Calculated properties

Crystal, Space group, Case, Functional, Remark, Result
amorphous Ga₂O₃, -, "O atom (bonded to 3 Ga; 3.01 Å from the defect) at interstitial H (charge -1; as a hydroxyl; nearest metals Ga at 2.5 Å, Ga at 2.6 Å, Ga at 2.6 Å, Ga at 2.7 Å and Ga at 3.0 Å)", HSE06 on r2SCAN geometries, "such values missed their lab check; a learned potential made the glass; metals trap two of the electrons, and in HSE06 such forms are almost never as stable as charge +1", quadrupole coupling C_Q of ¹⁷O 7.08 MHz
α-AlF3(01-12) with one added AlF3 unit, -, "reaction Al* + 3 F* + 3 SiCl4(g) → AlCl3(g) + 3 SiFCl3(g) at the added Al atom (originally bonded to 5 F), 1.92 nm² cell", r2SCAN+rVV10, this method missed its lab check on which materials etch, overall reaction energy per atom removed 2.55 eV
diamond cubic Si, Fd-3m, "Au on Si's site next to interstitial H, charge -1, spin 1/2, about C1 symmetry, nucleus: Si with 3 Si at 2.31 to 2.36 Å, 1 Au at 2.43 Å and 1 H at 2.55 Å, 3.91 Å from the atom with the most spin", r2SCAN on HSE06 geometries, the isotropic part lacks core polarization, isotropic ²⁹Si hyperfine coupling a -74.6 MHz; axial ²⁹Si hyperfine coupling b (A∥ = a + 2b) -19.0 MHz
a free-standing (011) film of 8 cation layers cut from polar orthorhombic (Pca21) HfO2, -, "polar axis c, with 1 × (F⁻ added on the positive face and O replaced by F on the negative face) per 37 Å² cell", r2SCAN+rVV10, not checked against measurements, mean bond length in cation layer 1 (counted from the polarization's positive face) 2.066 Å; mean bond length in cation layer 2 (counted from the polarization's positive face) 2.126 Å; mean bond length in cation layer 3 (counted from the polarization's positive face) 2.134 Å; mean bond length in cation layer 4 (counted from the polarization's positive face) 2.131 Å; mean bond length in cation layer 5 (counted from the polarization's positive face) 2.130 Å; mean bond length in cation layer 6 (counted from the polarization's positive face) 2.129 Å
reaction Ni(CH2CHCH2)Cp(g) + 2 SiH3Cl(g) → NiSi(s) + 8/5 CpH(g) + SiCl2(g) + 16/5 H2(g), -, -, RPBE//rev-vdW-DF2, "this method missed its lab check, putting depositions too far uphill", electronic reaction energy 0.12 eV; reaction free energy with each gas at 1 bar (200 °C) -1.68 eV; reaction free energy with each gas at 1 bar (300 °C) -2.01 eV; reaction free energy with each gas at 1 bar (400 °C) -2.34 eV
reaction CH₆N⁺(aq) ⇌ CH₅N(aq) + H⁺(aq), -, "ligand, in any protonation state: methylamine", PBE0-D3(BJ)/SMD//B3LYP-D4 with no outer waters and a literature proton hydration energy, the same calculation in ωB97M-V/SMD missed its lab check; the method's mean absolute error on like measurements is 3.8 log units, pKa at 25 °C 10.2
NH₂⁺ + NbO(NH₂)₂ + 2e⁻ fragmentation channel of gas-phase NbO(NH₂)₃ under electron impact, -, -, ωB97M-V//ωB97X-D3(BJ), not checked against measurements; a structure keeps a stray imaginary mode, thermochemical threshold energy at 0 K 15.11 eV
"amorphous mixed oxide of indium, gallium and zinc in the atomic proportions 1:3:2", -, "O atom (bonded to 2 In and 1 Ga; 3.71 Å from the defect) at an O vacancy holding one H (charge +1; as H on metal; the missing O was bonded to 2 Ga and 1 Zn; nearest metals Ga at 1.9 Å, Zn at 1.9 Å, Ga at 2.4 Å, Ga at 3.7 Å and Zn at 3.9 Å)", r²SCAN, such values missed their lab check; a learned potential made the glass, quadrupole coupling C_Q of ¹⁷O -3.91 MHz; field-gradient asymmetry η 0.40
"amorphous mixed oxide of indium, gallium and zinc in the atomic proportions 10:1:1", -, "O atom (neighbours In at 2.12 Å (which has 5 O), In at 2.14 Å (5 O), In at 2.20 Å (5 O), Zn at 2.32 Å (5 O)), quenched, defect-free, sample ID 1", r2SCAN ΔSCF, not checked against measurements; a learned potential made the glass, core-level O 1s binding-energy shift (relative to its element's mean in the defect-free film) 0.23 eV
an isolated pair of neutral Sc and Bi atoms, -, "lowest electronic state found, relative to the separate atoms", scalar-relativistic ωB97M-V, not checked against measurements, interaction energy (0.3 Å apart) 9838.7 eV; interaction energy (0.35 Å apart) 6607.6 eV; interaction energy (0.4 Å apart) 4545.8 eV; interaction energy (0.45 Å apart) 3224.7 eV; interaction energy (0.5 Å apart) 2358.5 eV; interaction energy (0.6 Å apart) 1331.8 eV
amorphous InGaZnO₄, -, "O atom (bonded to 2 In and 2 Zn; 3.46 Å from the defect) at interstitial H (charge -1; as a hydroxyl; nearest metals Ga at 2.5 Å, In at 2.6 Å, Zn at 2.8 Å, Zn at 2.9 Å and In at 3.1 Å)", HSE06 on r2SCAN geometries, "such values missed their lab check; a learned potential made the glass; it may ionize in a larger cell; metals trap two of the electrons, and in HSE06 such forms are almost never as stable as charge +1", quadrupole coupling C_Q of ¹⁷O -2.99 MHz
the gas-phase reaction MoOCl2 → MoOCl + Cl, -, -, a collision-limit estimate on ωB97M(2)//PBE0-D3(BJ) with Lindemann falloff, not checked against measurements, "log10 of an upper bound on the rate constant in s⁻¹ (300 °C, in 100 Pa of N2) -25.3"